First-principles data

Task: estimate the r2SCAN meta-GGA result for MgPt2Al (I4/mmm).
Answer: density of states within about 0.2 eV of the Fermi energy 0.234 states/eV per atom and Fermi velocity averaged over the Fermi surface 10.17 10⁵ m/s

Task: estimate the HSE06 hybrid DFT result for the (112̄0) face of rhombohedral KNaHg₂Br₆ (R3̄) (10.7 Å slab).
Answer: calculated band gap Eg 3.75 eV

Task: estimate the HSE06 hybrid DFT result for a neutral tellurium monovacancy (next to 2 Ba and 4 Sr) in tetragonal ordered Ba₀.₅Sr₀.₅Te (P4/mmm) (32-atom simulation cell).
Answer: calculated width of the largest electronic gap close to EF 1.817 eV, M_tot per cell 0.000 μB and maximum atom-resolved spin moment 0.000 μB

Q: What does r2SCAN+SOC give for the (110) face of tetragonal SrAu₂Ge₂ (P4/nmm) (4.4 Å slab) (remark: doubtful)?
A: The density of states within about 0.2 eV of the Fermi energy is 0.410 states/eV per atom.

Q: What does HSE06 hybrid DFT give for rock-salt TiC (Fm-3m)?
A: The calculated band gap Eg is 0.00 eV.

Task: estimate the HSE06 hybrid DFT result for orthorhombic ordered Sn₀.₅Ge₀.₅Te (Cmcm).
Answer: calculated band gap Eg 0.00 eV

Q: What does vdW-DF-cx give for the (010) face of monoclinic Na₆CdGe₂ (C2/m) (10.4 Å slab)?
A: The density of states within about 0.2 eV of the Fermi energy is 0.207 states/eV per atom.

Task: estimate the r2SCAN meta-GGA result for Al substituting for Co in D019 WCo3 (P63/mmc) (1 in 18).
Answer: ΔE_sub -0.25 eV